Calculated properties

| Formula | Space group | Case | Functional | ⟨d(B–N)⟩ over 4 N neighbors of the defect B [angstrom] | Total spin magnetic moment [μ_B] |
|---|---|---|---|---|---|
| wurtzite GaN | P6₃mc, hexagonal | pair made of a manganese dopant on a gallium site and a boron dopant on a gallium site (Mn(Ga)–B(Ga)), charge 0, C1 symmetry | DFT-r2SCAN | 1.656 | 4 |